DFT results

wurtzite gallium(III) nitride in P63mc, complex formed by Ga-site Mn and Ga-site Li, charge +1, spin 1/2, about Cs symmetry, nucleus: Ga with 4 N at 1.92 to 2.00 Å, 3.17 Å from the atom with the most spin, mean of 2 alike
functional: HSE
remark: the ground state is unsure; may not be the lowest state of this charge; may be spin-contaminated; the isotropic part lacks core polarization
isotropic hf interaction constant a of ⁶⁹Ga: 65.6 MHz
b(⁶⁹Ga) (axial hf term, A∥ = a + 2b): 4.33 MHz

monoclinic gallia, complex formed by the O self-interstitial and Ga-site Ti, charge 0, spin 1/2, on the Ga site with 6 O at a mean 2.00 Å, about C1 symmetry, nucleus: Ga with 6 O at 1.88 to 2.14 Å, 3.35 Å from the atom with the most spin
functional: HSE
remark: this charge is never the stable one; the isotropic part lacks core polarization
isotropic hf interaction constant a of ⁶⁹Ga: -30.4 MHz
b(⁶⁹Ga) (axial hf term, A∥ = a + 2b): 1.31 MHz